First-principles data

[HSE06 hybrid DFT] MgV2O5 [Cmcm] (remark: doubtful): direction-averaged hole mass mh (harmonic mean) = 5.355 mₑ
[r2SCAN+D3(BJ)] InKSbH [R3m, No. 160] (remark: doubtful): direction-averaged hole mass mh (harmonic mean) = 0.218 mₑ
[DFT (PBEsol)] Li4BaBi2 [R-3m]: direction-averaged hole mass mh (harmonic mean) = 0.199 mₑ, polycrystalline shear modulus in the Voigt-Reuss-Hill approximation = 21.65 GPa, polycrystalline Young's modulus (Hill) = 51.60 GPa, stiffness matrix element C11 = 65.83 GPa, stiffness matrix element C12 = 11.56 GPa
[r2SCAN meta-GGA] SnHf2SiO8 [Imm2, No. 44]: direction-averaged hole mass mh (harmonic mean) = 1.694 mₑ, polycrystalline shear modulus in the Voigt-Reuss-Hill approximation = 107.8 GPa, polycrystalline Young's modulus (Hill) = 280.0 GPa, E_mix (ref. Sn3SiO8 and Hf3SiO8, both Immm) = 18.86 meV atom⁻¹, isotropic Poisson ratio (VRH) = 0.299, longitudinal wave speed cL in a polycrystal = 6.923 km/s